Calculated properties

Compound  Symmetry  System  Method  Remark  Result
3C-silicon carbide  F-43m, no. 216  substitutional aluminum impurity at the carbon site (Al_{C})  r2SCAN with HSE06 band edges  this method missed its lab check on levels  zero phonon line (hole capture at charge -1) 1.96 eV; relaxation energy (hole capture at charge -1) 0.30 eV; mean phonon energy (hole capture at charge -1) 78 meV; lower bound on the Huang Rhys factor (hole capture at charge -1) 3.8; classical barrier to nonradiative capture (hole capture at charge -1) 2.29 eV; emission width at 300 K (hole capture at charge -1) 0.38 eV
rutile (titanium dioxide)  -  oxygen–titanium divacancy (V_{O}–V_{Ti}), charge -2, atom: Ti with 5 O at 1.79 to 2.01 Å, 2.2 Å from the defect  r2SCAN meta-GGA  -  Bader charge of Ti (ground state) 2.26 e; change in the Bader charge of Ti (from the perfect crystal) -0.08 e
alpha-Al2O3  R-3c  N on O's site next to a vacancy of O, charge 0, spin 1/2, about C1 symmetry, nucleus: Al with 5 O at 1.84 to 1.94 Å, 3.39 Å from the atom with the most spin  PBEsol on HSE06 geometries  the isotropic part lacks core polarization  isotropic ²⁷Al hyperfine coupling a 193 MHz; axial ²⁷Al hyperfine coupling b (A∥ = a + 2b) 13.7 MHz
a-Ta2O5 (4.7 OH/nm²)  -  reaction [C4H9S]* + HfCl4 → Cl* + [C4H9S]HfCl3 at a full inhibitor layer of butanethiol (bound by BuSH + OH* → C4H9S* + H2O; 3.1 per nm²), cell footprint 1.27 nm²  rev-vdW-DF2//r2SCAN+rVV10  not checked against measurements; one patch of a glass that a learned potential made; the slab has a lower form  reaction energy (from the separated reactants to the separated products) 0.77 eV
aqueous-phase hydrolytic cleavage of the Si–F bond of Si(OH)2F-F with H3O⁺ as the acid  -  plus 3 explicit H2O, etchant conc. 1 M, proceeding associatively  ωB97M-V/SMD//B3LYP-D4  this method missed its lab check; probably too high, as the hydronium must stay beside the bond  Gibbs energy of the product complex relative to the separated reactants (25 °C) 62.5 kJ/mol
YCu4Al8  I4/mmm  r2SCAN structure  r2SCAN + Boltzmann transport with a constant mean free path  this method missed its lab check; the bands' parts of the mean Hall coefficient nearly cancel, so unequal scattering could change even its sign  apparent carrier density from the size of the mean Hall coefficient at 295 K 26.7 ×10²² cm⁻³; Hall mobility at 295 K per nm of mean free path 0.134 cm²/(V s)
wurtzite GaN with 33.3% Gd on the cation sublattice  -  (0001) film, biaxial strain ε = -1%, one quasi-random cation arrangement in a Ga32Gd16N48 cell  r2SCAN+rVV10  -  mean Bader charge of Ga 1.61 e; mean Bader charge of Gd 1.87 e; mean Bader charge of N -1.70 e
free-standing (110) slab of tetragonal (P42/nmc) HfO2 with 6 cation layers  -  Miller indices referred to a 3.6 × 3.6 × 5.2 Å cell, 2 HCl adsorbed per 26 Å² surface cell on each side  one-shot HSE06 on r2SCAN+rVV10 orbitals and geometries  not checked against measurements; it may have no barrier to the lower form; sensitive to the arrangement of H; only metastable; the k-mesh can miss a band edge  electron affinity (from the bulk band edge, mean of both faces) 3.27 eV
amorphous In-Ga-Zn oxide (In:Ga:Zn = 5:1:3)  -  Zn atom (bonded to 4 O; 3.73 Å from the defect) at an O vacancy holding one H (charge +1; as H on metal; the missing O was bonded to 2 In, 1 Ga and 1 Zn; nearest metals In at 2.0 Å, In at 2.2 Å, Zn at 2.5 Å, Ga at 2.8 Å and Zn at 3.6 Å)  LAK on r2SCAN geometries  such values missed their lab check; a learned potential made the glass; the structure isn't a minimum in HSE06  quadrupole coupling C_Q of ⁶⁷Zn 18.1 MHz
CHC(ads) → C2(ads) + H(ads) on ε-TaN(10-11) (N termination)  -  -  RPBE//rev-vdW-DF2  not checked against measurements  reaction energy (each species adsorbed separately) -0.35 eV
TaP  I41md  free-standing 0.5 nm thick (100) film, 3 atomic layers  RPBE on rescaled r2SCAN geometries  this method missed its lab check on elements' work functions  work function 4.57 eV
indium gallium zinc oxide  R3m, no. 160  substitutional tungsten impurity at the indium site (W_{In}), ordered cell, defect charge +3, defect density 1e20 cm⁻³, scattering by free carriers not included  HSE06 (partly with r2SCAN force constants) + T-matrix and Boltzmann transport  the same calculation in r2SCAN missed its lab check on dopants that give free carriers; the defect's scattering is probably a little low; the change in the bonds probably reaches beyond the atoms calculated; the real, disordered material conducts heat much less well  lattice thermal conductivity at 300 K (perpendicular to c) 17.2 W/(m K); lattice thermal conductivity at 300 K (along c) 13.2 W/(m K)